Simulation summary

We ran LAK on r²SCAN geometries on an O atom (bonded to 2 Ga and 1 Zn at 1.83 to 1.97 Å) in amorphous Ga-Zn oxide (Ga:Zn = 1:1) (defect-free, quenched sample 7) (remark: such values missed their lab check; a learned potential made the glass) and found that its quadrupole coupling C_Q of ¹⁷O is 5.45 MHz.
We ran r²SCAN on an O atom (bonded to 4 In; 3.16 Å from the defect) at interstitial H (charge -1; as H on metal; nearest metals In at 1.9 Å, In at 2.7 Å, In at 2.9 Å, In at 3.1 Å and In at 3.2 Å) in amorphous-phase In2O3 (remark: such values missed their lab check; a learned potential made the glass; usually not the lowest form at this charge) and found that its quadrupole coupling C_Q of ¹⁷O is 2.08 MHz and its field-gradient asymmetry η is 0.67.
When an O atom (bonded to 3 In and 1 Ga; 2.34 Å from the defect) at an O vacancy (charge 0; the missing O was bonded to 2 In and 1 Ga; nearest metals Ga at 1.5 Å, In at 2.4 Å, In at 2.5 Å, Zn at 2.9 Å and Ga at 2.9 Å) in amorphous mixed oxide of indium, gallium and zinc in the atomic proportions 2:3:1 is calculated with HSE06 on r²SCAN geometries (remark: such values missed their lab check; a learned potential made the glass), the quadrupole coupling C_Q of ¹⁷O is -3.62 MHz.
We ran LAK on r²SCAN geometries on an O atom (bonded to 1 In, 1 Ga and 1 Zn; 3.45 Å from the defect) at interstitial H (charge -1; as H on metal; nearest metals Zn at 1.6 Å, In at 2.0 Å, In at 2.7 Å, Ga at 3.1 Å and In at 3.4 Å) in amorphous mixed oxide of indium, gallium and zinc in the atomic proportions 3:1:1 (remark: such values missed their lab check; a learned potential made the glass; usually not the lowest form at this charge) and found that its quadrupole coupling C_Q of ¹⁷O is 4.91 MHz.
We ran r²SCAN with semicore states on an O atom (bonded to 2 Ga and 1 Zn at 1.77 to 1.95 Å) in amorphous In-Ga-Zn oxide (In:Ga:Zn = 1:4:1) (defect-free, quenched sample 6) (remark: such values missed their lab check; a learned potential made the glass) and found that its quadrupole coupling C_Q of ¹⁷O is 4.05 MHz.
When an O atom (bonded to 1 In and 2 Ga at 1.80 to 2.21 Å) in amorphous In-Ga oxide (In:Ga = 1:2) (defect-free, quenched sample 6) is calculated with LAK on r²SCAN geometries (remark: such values missed their lab check; a learned potential made the glass; the sign means little, as η is near 1), the quadrupole coupling C_Q of ¹⁷O is -4.63 MHz.
We ran LAK on r²SCAN geometries on an O atom (bonded to 2 In and 1 Ga; 3.48 Å from the defect) at interstitial H (charge -1; as H on metal; nearest metals Zn at 1.6 Å, Zn at 1.8 Å, Zn at 2.9 Å, In at 3.3 Å and Ga at 3.5 Å) in amorphous mixed oxide of indium, gallium and zinc in the atomic proportions 1:2:1 (remark: such values missed their lab check; a learned potential made the glass; usually not the lowest form at this charge; includes a lasting rearrangement of the glass) and found that its quadrupole coupling C_Q of ¹⁷O is 4.98 MHz.
We ran LAK on r²SCAN geometries on an O atom (bonded to 4 In and 1 Zn; 2.88 Å from the defect) at an O vacancy with one H 2.3 Å away (charge -1; as H on metal; the missing O was bonded to 2 In and 1 Ga; the metals nearest to the vacant site are Ga at 1.4 Å, In at 1.8 Å, In at 2.2 Å, Ga at 3.3 Å and Zn at 3.5 Å) in amorphous InGaZnO4 generated with a cooling rate of 3 K/ps (remark: such values missed their lab check; a learned potential made the glass; metals trap two of the electrons, and in HSE06 such forms are almost never as stable as charge +1) and found that its quadrupole coupling C_Q of ¹⁷O is 2.39 MHz.
We ran LAK on r²SCAN geometries on an O atom (bonded to 2 In and 1 Ga at 1.88 to 2.13 Å) in amorphous mixed oxide of indium, gallium and zinc in the atomic proportions 4:1:1 (defect-free, quenched sample 5) (remark: such values missed their lab check; a learned potential made the glass) and found that its quadrupole coupling C_Q of ¹⁷O is 5.04 MHz.
When an O atom (bonded to 2 In and 2 Zn; to 3 In without the defect; 3.12 Å from the defect) at an O vacancy (charge +2; the missing O was bonded to 2 In and 1 Zn; nearest metals In at 2.4 Å, Zn at 2.6 Å, In at 2.8 Å, In at 3.0 Å and In at 3.1 Å) in amorphous In-Zn oxide (In:Zn = 2:1) is calculated with LAK on r²SCAN geometries (remark: such values missed their lab check; a learned potential made the glass), the quadrupole coupling C_Q of ¹⁷O is 2.23 MHz.
We ran LAK on r²SCAN geometries on an O atom (bonded to 1 In and 2 Ga; 3.23 Å from the defect) at an O vacancy (charge 0; the missing O was bonded to 1 In and 2 Zn; nearest metals Zn at 1.6 Å, Zn at 1.6 Å, In at 2.1 Å, Zn at 2.8 Å and In at 3.0 Å) in amorphous In-Ga-Zn oxide (In:Ga:Zn = 1:1:2) (remark: such values missed their lab check; a learned potential made the glass) and found that its quadrupole coupling C_Q of ¹⁷O is 5.32 MHz.
We ran LAK on r²SCAN geometries on an O atom (bonded to 1 Ga and 3 Zn at 1.91 to 2.02 Å) in a-GaZnO (Ga:Zn = 1:2) (defect-free, quenched sample 4) (remark: such values missed their lab check; a learned potential made the glass; the sign means little, as η is near 1) and found that its quadrupole coupling C_Q of ¹⁷O is 1.55 MHz.
When an O atom (bonded to 3 In and 1 Ga; 3.45 Å from the defect) at an O vacancy (charge +2; the missing O was bonded to 1 In, 2 Ga and 1 Zn; nearest metals In at 1.9 Å, Ga at 2.2 Å, Zn at 2.2 Å, Ga at 2.3 Å and Zn at 2.9 Å) in amorphous mixed oxide of indium, gallium and zinc in the atomic proportions 2:1:1 is calculated with LAK on r²SCAN geometries (remark: such values missed their lab check; a learned potential made the glass), the quadrupole coupling C_Q of ¹⁷O is -1.97 MHz.
When an O atom (bonded to 2 Ga and 1 Zn; 2.87 Å from the defect) at an O vacancy with one H 2.1 Å away (charge -1; as H on metal; the missing O was bonded to 3 Ga; the metals nearest to the vacant site are Ga at 1.5 Å, Ga at 1.6 Å, Ga at 2.1 Å, Ga at 3.2 Å and Zn at 3.3 Å) in a-GaZnO (Ga:Zn = 5:1) is calculated with HSE06 on r²SCAN geometries (remark: such values missed their lab check; a learned potential made the glass; metals trap two of the electrons), the quadrupole coupling C_Q of ¹⁷O is 5.61 MHz.
When an O atom (bonded to 3 In and 1 Zn; 2.56 Å from the defect) at an O vacancy holding one H (charge +1; as H on metal; the missing O was bonded to 1 In, 1 Ga and 2 Zn; nearest metals Ga at 1.9 Å, Zn at 2.3 Å, In at 2.5 Å, Zn at 2.6 Å and Ga at 3.2 Å) in amorphous mixed oxide of indium, gallium and zinc in the atomic proportions 3:2:1 is calculated with LAK on r²SCAN geometries (remark: such values missed their lab check; a learned potential made the glass; includes a lasting rearrangement of the glass), the quadrupole coupling C_Q of ¹⁷O is -2.84 MHz.
We ran r²SCAN on an O atom (bonded to 4 Zn; 3.86 Å from the defect) at an O vacancy (charge +2; the missing O was bonded to 4 Zn; nearest metals Zn at 1.9 Å, Zn at 2.2 Å, Zn at 2.5 Å, Zn at 2.5 Å and Zn at 3.3 Å) in a-InZnO (In:Zn = 1:5) (remark: such values missed their lab check; a learned potential made the glass) and found that its quadrupole coupling C_Q of ¹⁷O is 4.07 MHz and its field-gradient asymmetry η is 0.11.
We ran LAK on r²SCAN geometries on an O atom (bonded to 2 In and 2 Zn at 1.94 to 2.17 Å) in amorphous mixed oxide of indium, gallium and zinc in the atomic proportions 2:1:2 (defect-free, quenched sample 5) (remark: such values missed their lab check; a learned potential made the glass) and found that its quadrupole coupling C_Q of ¹⁷O is -1.85 MHz.
When an O atom (bonded to 3 In at 2.03 to 2.10 Å) in a-InGaO (In:Ga = 1:1) (defect-free, quenched sample 7) is calculated with LAK on r²SCAN geometries (remark: such values missed their lab check; a learned potential made the glass), the quadrupole coupling C_Q of ¹⁷O is 4.14 MHz.
We ran LAK on r²SCAN geometries on an O atom (bonded to 2 In and 2 Zn; 3.05 Å from the defect) (the lower in coupling of 2 such) at an O vacancy holding one H (charge -1; as H on metal; the missing O was bonded to 1 In, 1 Ga and 2 Zn; nearest metals Ga at 1.9 Å, Zn at 2.1 Å, In at 2.4 Å, Zn at 2.6 Å and In at 3.3 Å) in amorphous In-Ga-Zn oxide (In:Ga:Zn = 1:1:4) (remark: such values missed their lab check; a learned potential made the glass; it may ionize in a larger cell; metals trap two of the electrons, and in HSE06 such forms are almost never as stable as charge +1) and found that its quadrupole coupling C_Q of ¹⁷O is 1.76 MHz.
We ran LAK on r²SCAN geometries on an O atom (bonded to 2 In and 2 Zn; 2.39 Å from the defect) at interstitial H (charge -1; as H on metal; nearest metals In at 1.8 Å, Zn at 2.4 Å, Zn at 2.5 Å, In at 2.8 Å and Zn at 3.0 Å) in amorphous mixed oxide of indium, gallium and zinc in the atomic proportions 2:1:3 (remark: such values missed their lab check; a learned potential made the glass; usually not the lowest form at this charge) and found that its quadrupole coupling C_Q of ¹⁷O is 2.02 MHz.
We ran LAK on r²SCAN geometries on an O atom (bonded to 2 In and 1 Ga at 1.85 to 2.07 Å) in a-InGaO (In:Ga = 3:1) (defect-free, quenched sample 8) (remark: such values missed their lab check; a learned potential made the glass) and found that its quadrupole coupling C_Q of ¹⁷O is 3.72 MHz.
We ran r²SCAN on an O atom (bonded to 2 In and 2 Zn; 3.73 Å from the defect) at an O vacancy holding one H (charge -1; as H on metal; the missing O was bonded to 3 In and 1 Zn; nearest metals Zn at 1.8 Å, In at 1.9 Å, Zn at 2.0 Å, In at 2.8 Å and In at 3.7 Å) in amorphous In-Zn oxide (In:Zn = 1:3) (remark: such values missed their lab check; a learned potential made the glass; it may ionize in a larger cell; metals trap two of the electrons, and in HSE06 such forms are almost never as stable as charge +1; includes a lasting rearrangement of the glass) and found that its quadrupole coupling C_Q of ¹⁷O is -1.97 MHz and its field-gradient asymmetry η is 0.47.
When an O atom (bonded to 1 Ga and 3 Zn; 3.96 Å from the defect) at an O vacancy (charge 0; the missing O was bonded to 1 Ga and 3 Zn; nearest metals Ga at 1.6 Å, Zn at 1.7 Å, Zn at 2.6 Å, Zn at 2.8 Å and Ga at 3.2 Å) in a-GaZnO (Ga:Zn = 1:5) is calculated with HSE06 on r²SCAN geometries (remark: such values missed their lab check; a learned potential made the glass), the quadrupole coupling C_Q of ¹⁷O is -2.71 MHz.
When an O atom (bonded to 1 In, 2 Ga and 1 Zn; to 2 In and 1 Zn without the defect; 2.91 Å from the defect) at interstitial H (charge -1; as a hydroxyl; nearest metals Ga at 2.4 Å, Zn at 2.5 Å, In at 2.6 Å, Zn at 2.8 Å and Zn at 2.8 Å) in amorphous In-Ga-Zn oxide (In:Ga:Zn = 1:3:2) is calculated with r²SCAN (remark: such values missed their lab check; a learned potential made the glass; metals trap two of the electrons, and in HSE06 such forms are almost never as stable as charge +1), the quadrupole coupling C_Q of ¹⁷O is 3.47 MHz and the field-gradient asymmetry η is 0.61.